Formula, Functional, Remark, Result, experimental value
MoSi2 (110) on Ag2ZnSnS4 (001), r2SCAN+rVV10 with HSE06 band edges, this method failed a lab check: a barrier's change between two metals on one substrate, n-SBH 0.465 eV; p-SBH 0.860 eV, -
RhSi (110) on SrF2 (110), r2SCAN+rVV10 with HSE06 band edges, this method failed a lab check: a barrier's change between two metals on one substrate, n-SBH 3.38 eV; p-SBH 5.69 eV, -
CuAu3 (100) on tetragonal BaTiO3 (100), r2SCAN+rVV10 with HSE06 band edges, this method failed a lab check: a barrier's change between two metals on one substrate, n-SBH 0.151 eV; p-SBH 3.13 eV, -
WP2 (111) on Sb2Se3 (100), r2SCAN+rVV10 with HSE06 band edges, this method failed a lab check: a barrier's change between two metals on one substrate, n-SBH 0.733 eV; p-SBH 0.608 eV, -
Pd (100) on cubic C (100), r2SCAN+rVV10 with HSE06 band edges, this method failed a lab check: a barrier's change between two metals on one substrate, n-SBH 4.27 eV; p-SBH 1.03 eV, Pd on C (diamond): Schottky barrier for holes -0.27 eV (hydrogen-terminated surface)
K (100) on GeAsSe (001), r2SCAN+rVV10 with HSE06 band edges, this method failed a lab check: a barrier's change between two metals on one substrate, n-SBH 0.527 eV; p-SBH 1.75 eV, -
Sc3Si5/Ga2AsSb (110) metal-semiconductor junction, r2SCAN with HSE06 band edges, this method failed a lab check: a barrier's change between two contacts on one III–V crystal; this method failed a lab check: a barrier's change between two nitrides or other such compounds on Si or Ge, n-SBH 0.0411 eV; p-SBH 0.370 eV, -
Al/AlP (110) metal-semiconductor junction, r2SCAN with HSE06 band edges, this method failed a lab check: a barrier's change between two contacts on one III–V crystal; this method failed a lab check: a barrier's change between two nitrides or other such compounds on Si or Ge, n-SBH 0.687 eV; p-SBH 1.57 eV, -
1L GaSe on a TiS2 electrode, r2SCAN+rVV10 with HSE06 band edges, "this method failed a lab check: a barrier's change between two contacts, against spectra", n-SBH 2.39 eV; p-SBH 0.601 eV, -
Co2MnSn (110) on Sc2Te3 (001), r2SCAN+rVV10 with HSE06 band edges, this method failed a lab check: a barrier's change between two metals on one substrate, n-SBH 0.0927 eV; p-SBH 0.236 eV, -
1L WSSe (S side down) on a Ti2CCl2 electrode, r2SCAN+rVV10 with HSE06 band edges, "this method failed a lab check: a barrier's change between two contacts, against spectra", n-SBH 0.733 eV; p-SBH 1.20 eV, -
1L GeS on a Cu (110) electrode, r2SCAN+rVV10 with HSE06 band edges, "the sheet didn't stay whole; this method failed a lab check: a barrier's change between two contacts, against spectra", n-SBH 1.28 eV; p-SBH 1.12 eV, -
NiAs (10-10) on Bi2TeO5 (100), r2SCAN+rVV10 with HSE06 band edges, this method failed a lab check: a barrier's change between two metals on one substrate, n-SBH 0.880 eV; p-SBH 2.21 eV, -
PdSb2 (110) on Te3SeO8 (001), r2SCAN+rVV10 with HSE06 band edges, this method failed a lab check: a barrier's change between two metals on one substrate, n-SBH 1.15 eV; p-SBH 2.77 eV, -
Ag (111) on BaSi2O5 (100), r2SCAN+rVV10 with HSE06 band edges, this method failed a lab check: a barrier's change between two metals on one substrate, n-SBH 3.69 eV; p-SBH 3.00 eV, -
TiC (100) on CaAgP (10-10), r2SCAN+rVV10 with HSE06 band edges, this method failed a lab check: a barrier's change between two metals on one substrate, n-SBH 0.0937 eV; p-SBH 0.0482 eV, -
CuAu (101) coating on Al2O3 (100) (β-gallia type), r2SCAN+rVV10 with HSE06 band edges, -, n-SBH 2.99 eV, -
Rh (111) coating on β-YF3-type YF3 (111), r2SCAN+rVV10 with HSE06 band edges, -, n-SBH 4.46 eV, -
Ta (100) on ThOTe (001), r2SCAN+rVV10 with HSE06 band edges, this method failed a lab check: a barrier's change between two metals on one substrate, n-SBH -0.244 eV; p-SBH 0.785 eV, -
cubic TaN (100) on ScPtSb (100), r2SCAN+rVV10 with HSE06 band edges, this method failed a lab check: a barrier's change between two metals on one substrate, n-SBH 0.800 eV; p-SBH -0.0229 eV, -
NbAs (103) on Sr2GeSe4 (010), r2SCAN+rVV10 with HSE06 band edges, this method failed a lab check: a barrier's change between two metals on one substrate, n-SBH 1.43 eV; p-SBH 1.20 eV, -
"TaO2 (100) on AlAsO4 (01-12), fit 2", r2SCAN+rVV10 with HSE06 band edges, this method failed a lab check: a barrier's change between two metals on one substrate, n-SBH 2.02 eV; p-SBH 4.21 eV, -
Pm-3m YB6(111) on P-3m1 BaMg2As2(0001), r2SCAN+rVV10 with HSE06 band edges, this method failed a lab check: a barrier's change between two metals on one substrate, n-SBH 0.484 eV; p-SBH 1.09 eV, -
1L ZrS2 on a NiAl (110) electrode, r2SCAN+rVV10 with HSE06 band edges, "this method failed a lab check: a barrier's change between two contacts, against spectra", n-SBH 0.366 eV; p-SBH 1.62 eV, -